α-cristobalite SiO2(101) (Si-H density 4.9 nm⁻²), O atom (in C5H9O2; bonded to H and C; donating an H bond to O) of reacted acetylacetone (enol) (turned into C5H9O2 (with H from the slab, on Si)), adsorbed at a surface density of 0.61 × 10¹⁴ per cm² by PBEsol ΔSCF on r²SCAN+rVV10 geometries (remark: not checked against measurements; other products may be lower) => O 1s XPS binding-energy shift w.r.t. O bonded to H and C in gas-phase 2,4-pentanedione (Hacac) -0.66 eV